Calculated properties

We ran r2SCAN+rVV10 on C10H8Cu2N8 [#14] and found that its E(VB) − E(VB−1) is 0.00 eV.

We ran DFT (r2SCAN) on La6CrGe2S14 [P1] and found that its bulk modulus K is 63 GPa.